Calculated properties

1. V₃Fe₃O₁₀ in No. 2: r²SCAN+U volume 10 Å³ per atom